Calculated properties

When rock-salt CsCl in Fm-3m is calculated with GGA-PBEsol, the Hill shear modulus is 6.72 GPa, the Hill-averaged Young's modulus is 17.53 GPa, the elastic stiffness constant C11 is 34.52 GPa, the elastic stiffness constant C12 is 5.08 GPa, the elastic stiffness constant C44 is 3.73 GPa and the highest Gamma-point phonon wavenumber of the calculated cell is 107.1 cm^-1. In the lab, CsCl (Pm-3m) shows a shear modulus of 10 GPa and a Young's modulus of 25 GPa.